DFT results

With r2SCAN meta-GGA, we obtain for Br2 Cl4 Cs1 Nb1 Rb1 (I4̄m2, #119) (-1.5% [001] uniaxial strain) a density of states within about 0.2 eV of the Fermi energy of 1.215 states/eV per atom, an E_strained − E_unstrained of 0.362 meV/atom and a stress along the uniaxial loading direction (positive for tension) of -0.192 GPa.

Calculations on Pu2O3 (P-3m1) (+3.6% uniaxial strain along [11-20], other dimensions held) with SOGGA11 (remark: doubtful) yield a density of states within about 0.2 eV of the Fermi energy of 1.877 states/eV per atom and a DOS spin polarization near E_F of 100 %.

Calculations on In1 Ni2 (Fd3̄m, #227) with HSE06 hybrid DFT yield a density of states within about 0.2 eV of the Fermi energy of 0.587 states/eV per atom.

With LDA (VWN), we obtain for Au1 Pt2 Te6 (P3̄1m, #162) a density of states within about 0.2 eV of the Fermi energy of 0.494 states/eV per atom.

Calculations on Fe2 In1 Si1 (P4/mmm, #123) (in the Fe₂AlSi lattice) with DFT (PBEsol) yield a density of states within about 0.2 eV of the Fermi energy of 0.825 states/eV per atom, an average Fermi velocity of 2.451 10⁵ m/s, a DOS spin polarization near E_F of -37.71 %, a G_VRH of 156.7 GPa, an aggregate Young's modulus Y (VRH) of 411.0 GPa and a second-order elastic constant C11 of 505.0 GPa.

Calculations on Ag1 Pt5 (P6̄2m, #189) with HSE06 hybrid DFT yield a density of states within about 0.2 eV of the Fermi energy of 1.205 states/eV per atom.

Calculations on Ag2 Al1 (Cmmm, #65) (+1% [010] uniaxial strain) with LAK yield a density of states within about 0.2 eV of the Fermi energy of 0.236 states/eV per atom.

With DFT-LDA, we obtain for gray As (remark: doubtful: the k-mesh, or the interpolation on it, may be too coarse) a density of states within about 0.2 eV of the Fermi energy of 0.112 states/eV per atom.

With DFT-LDA, we obtain for Mn1 Ni6 (C2/m, #12) a density of states within about 0.2 eV of the Fermi energy of 1.719 states/eV per atom, a DOS spin polarization near E_F of -17.13 % and a largest atomic spin magnetic moment of 2.053 μ_B.

With BEEF-vdW, we obtain for Ir2Co5Ni3 (P3m1) a density of states within about 0.2 eV of the Fermi energy of 1.153 states/eV per atom, a DOS spin polarization near E_F of -44.41 % and a largest atomic spin magnetic moment of 1.817 μ_B.

With DFT-LDA, we obtain for C4 Mo2 Ta1 W1 (P3m1, #156) (+2% equibiaxial strain in (0001)) a density of states within about 0.2 eV of the Fermi energy of 0.331 states/eV per atom, an E_strained − E_unstrained of 18.64 meV/atom and a half-trace of the in-plane stress tensor (compression negative) of 15.10 GPa.

Calculations on B11 TiAu with DFT (PBEsol) yield a density of states within about 0.2 eV of the Fermi energy of 0.511 states/eV per atom and an average Fermi velocity of 4.021 10⁵ m/s.

With AM05, we obtain for Cu3 Ge1 (P6₃/mmc, #194) a density of states within about 0.2 eV of the Fermi energy of 0.261 states/eV per atom.

With r2SCAN+SOC, we obtain for Nb1 Pt2 (Fd3̄m, #227) a density of states within about 0.2 eV of the Fermi energy of 1.193 states/eV per atom.

With TM, we obtain for Ba1 Bi2 Sn1 (Cmcm, #63) a density of states within about 0.2 eV of the Fermi energy of 0.463 states/eV per atom.

With r2SCAN+rVV10, we obtain for Cd1 Sb1 Sc2 Ti2 (I4mm, #107) a density of states within about 0.2 eV of the Fermi energy of 0.830 states/eV per atom, a DOS spin polarization near E_F of 24.74 % and a largest atomic spin magnetic moment of 1.137 μ_B.

Calculations on Al3 As1 N2 P2 (P3m1, #156) with DFT-LDA yield a density of states within about 0.2 eV of the Fermi energy of 0.286 states/eV per atom.

Calculations on As1 Te1 (Fm3̄m, #225) (+2.4% [001]/[110] shear strain) with HSE06 hybrid DFT yield a density of states within about 0.2 eV of the Fermi energy of 0.470 states/eV per atom and an average Fermi velocity of 16.41 10⁵ m/s.

Calculations on Ga1 Hf4 N2 Sc1 (P6̄m2, #187) (-1% [11̄00] uniaxial strain) with MGGAC yield a density of states within about 0.2 eV of the Fermi energy of 0.431 states/eV per atom.

With optB88-vdW, we obtain for Ge3 Ir1 La1 (I4mm, #107) a density of states within about 0.2 eV of the Fermi energy of 0.328 states/eV per atom.

Calculations on Ga4 Pd2 Sc1 (R3̄m, #166) with HSE12s yield a density of states within about 0.2 eV of the Fermi energy of 0.289 states/eV per atom.

Calculations on Cu4 Mg1 Ta1 (F4̄3m, #216) with HSE06 hybrid DFT yield a density of states within about 0.2 eV of the Fermi energy of 0.456 states/eV per atom.

With r2SCAN meta-GGA, we obtain for AgNi3In (P-1) (remark: doubtful) a density of states within about 0.2 eV of the Fermi energy of 0.748 states/eV per atom.

With r2SCAN meta-GGA, we obtain for Au1 Rh8 (I4/mmm, #139) (-2% equibiaxial strain in (001)) a density of states within about 0.2 eV of the Fermi energy of 1.503 states/eV per atom and a half-trace of the in-plane stress tensor (compression negative) of -8.781 GPa.

With r2SCAN+D3(BJ)-ATM+SOC, we obtain for Ag3 Al5 (Cm, #8) a density of states within about 0.2 eV of the Fermi energy of 0.239 states/eV per atom.

Calculations on Al4 Mg1 Pd5 (P4/mmm, #123) with DFT (PBEsol) yield a density of states within about 0.2 eV of the Fermi energy of 0.340 states/eV per atom, a G_VRH of 47.25 GPa, an aggregate Young's modulus Y (VRH) of 127.9 GPa, a second-order elastic constant C11 of 180.2 GPa, a second-order elastic constant C12 of 128.1 GPa and a second-order elastic constant C13 of 131.9 GPa.

Calculations on Cu1 Ni6 Ru1 (P4/mmm, #123) with DFT (PBEsol) yield a density of states within about 0.2 eV of the Fermi energy of 1.551 states/eV per atom, a DOS spin polarization near E_F of -9.72 %, a G_VRH of 103.5 GPa, an aggregate Young's modulus Y (VRH) of 270.9 GPa, a second-order elastic constant C11 of 324.4 GPa and a second-order elastic constant C12 of 192.9 GPa.

Calculations on S2 Ta1 (R3̄m, #166) (-3% [112̄0] uniaxial strain) with HSE03 yield a density of states within about 0.2 eV of the Fermi energy of 0.419 states/eV per atom and an average Fermi velocity of 6.249 10⁵ m/s.

With HSE06 hybrid DFT, we obtain for Mo2 N1 (P4₂/mnm, #136) (in the V₂N lattice) a density of states within about 0.2 eV of the Fermi energy of 0.402 states/eV per atom.

With rev-vdW-DF2, we obtain for Mo1 S2 Sn1 Te2 (P3̄m1, #164) (remark: doubtful) a density of states within about 0.2 eV of the Fermi energy of 0.621 states/eV per atom.

With DFT (PBEsol), we obtain for TiTaRe3 (Fmm2) (at 20 GPa) a density of states within about 0.2 eV of the Fermi energy of 0.594 states/eV per atom.

Calculations on Rh3 Zn1 (Imm2, #44) (-1.5% equibiaxial strain in (100)) with v2-sregTM yield a density of states within about 0.2 eV of the Fermi energy of 0.685 states/eV per atom and an average Fermi velocity of 4.258 10⁵ m/s.